Q: What does r2SCAN meta-GGA give for Ag3Ru4 in R-3m (-1% biaxial strain in the (0001) plane)?
A: The volume per atom is 15.0 Å³ per atom.

Q: What does r2SCAN meta-GGA give for Sc2TiO in No. 194 ((0001) biaxial strain, ε = -1%)?
A: The volume per atom is 15.8 Å³ per atom.

Task: estimate the PET-OMat-S (machine-learned potential) result for BaGd2Se3 in C2/m.
Answer: volume per atom 28.4 Å³ per atom

Q: What does DFT (PBEsol) give for InAl5P6 in No. 21?
A: The volume per atom is 21.2 Å³ per atom.